Simulation summary

When Al(N(CH3)2)3 adsorbed on Al-terminated RuAl(100) precovered with 22.3 Ru per nm² (in-plane cell area 1.61 nm²) is calculated with rev-vdW-DF2 (remark: the program warned about an electronic state; the search may have missed a lower arrangement of the layer), the shortest interfacial Al–Ru bond, adsorbate Al to surface Ru is 2.49 Å, the shortest interfacial N–Ru bond, adsorbate N to surface Ru is 2.15 Å, the max. Al-N bond length (adsorbate) is 1.97 Å and the max. C-N bond length (adsorbate) is 1.48 Å.